We ran r2SCAN on L12 Pt₃Hf and found that its Pt d-band centre (occupied states only) is -4.46 eV.
When cubic Pt₃Th (space group Pm3̄m) is calculated with r2SCAN, the Pt d-band centre (occupied states only) is -4.48 eV.